DFT results

r2SCAN+rVV10 with HSE06 band edges run on AuCa2Sb (Fm-3m, no. 225), nitrogen atom occupying an antimony lattice site finished: acceptor level (0/-1) above E_v = 0.18 eV, acceptor level (0/-1) below E_c = 0.18 eV
HSE06 run on m-ZrO2, fluorine–gallium complex (F_{O}–Ga_{Zr}) finished: donor level (+1/0) above E_v = 0.50 eV, donor level (+1/0) below E_c = 4.71 eV, transition level (0/-2) above E_v = 4.94 eV, transition level (0/-2) below E_c = 0.26 eV
HSE06 run on Ca2BiO6As (Cmc21, no. 36), antisite bismuth on the calcium sublattice finished: transition level (+1/-1) above E_v = 3.26 eV, transition level (+1/-1) below E_c = 1.27 eV
DD-RSH-CAM run on MgSO4 (Pnma), F on O's site, site 4c at 0.12 0.25 0.77 finished: transition level (+1/-1) above E_v = 5.77 eV, transition level (+1/-1) below E_c = 5.07 eV